When ScAlN2 (space group P3m1) (+1% biaxial strain in the (11-20) plane) is calculated with OFR2, the ΔE vs. the undeformed cell is 1.729 meV atom⁻¹ and the mean in-plane stress σ∥ (positive = tensile) is 2.531 GPa. We ran AM05 on Pd2AuSn2 (space group P-3m1, trigonal) and found that its formation energy from the elements is -0.41 eV/atom. We ran r²SCAN on Na2CdSTe (space group P3m1, trigonal) (+2.25% shear strain between [1-100] and [0001]) (remark: without LO-TO splitting) and found that its maximum zone-center phonon frequency (no LO-TO splitting) is 253 cm⁻¹. When 2H-vanadium disulfide is calculated with r2SCAN+D3(BJ), the total magnetic moment per atom is 0.32 Bohr magnetons per atom. When Al6TeSe5 (space group C2/m, monoclinic) is calculated with HISS, the calculated VBM–CBM gap is 0.00 eV. When Ca3LaFe4C4 (space group I4mm, tetragonal) (-1.5% biaxial strain in the (100) plane) is calculated with optB88-vdW, the mean density of states in a window of roughly ±0.4 eV centred on EF is 0.787 states/eV per atom. We ran HSE06 on MgPd3Co2 (space group P-3m1, trigonal) (remark: doubtful: the cell is unstable against strain in DFT) and found that its Hill shear modulus is 59.39 GPa, its VRH Young's modulus is 155.3 GPa, its stiffness matrix element C11 is 233.1 GPa, its stiffness matrix element C12 is 95.32 GPa, its stiffness matrix element C13 is 74.20 GPa and its stiffness matrix element C33 is 254.6 GPa. When MgAu2SiTe4 (space group I-42m, tetragonal) is calculated with PET-OMat-S (machine-learned potential), the formation energy from the elements is -0.23 eV/atom.